Calculated properties

Au2CuF8 (#14); r2SCAN+U; E_form -1.39 eV per atom
K2LaTe4U (#10); r2SCAN+rVV10; E_form -1.50 eV per atom
cubic K3Sb (Fm-3m); r2SCAN+rVV10; E_form -0.55 eV per atom [lab value: K3Sb (phase not stated): formation enthalpy = -188.4 kJ/mol]
Al2Ir2MgMnTi2 (#115); r²SCAN; E_form -0.73 eV per atom